Computed values

| Compound | Case | Method | Remark | Work function with the adsorbate [eV] |
|---|---|---|---|---|
| bare Cu(111) | adsorbed product of the step BH3 → BH2* + H*, coverage 1.14 per nm² | r2SCAN on r2SCAN+rVV10 geometries | the product may have lower forms | 4.90 |
| bare TiN (100) substrate | reacted PCl3 (split into Cl2P (on Ti) and Cl (on Ti)), 0.86 nm⁻² coverage | r2SCAN on r2SCAN+rVV10 geometries | other products may be lower | 4.21 |
| bare (001) surface of C54-TiSi2 | reacted H2Se (split into HSe (on Si and Ti) and H (on Si and Ti)), 0.64 nm⁻² coverage | r2SCAN on r2SCAN+rVV10 geometries | the thin slab distorts; the surface is metastable, as it has a lower form; other products may be lower | 3.82 |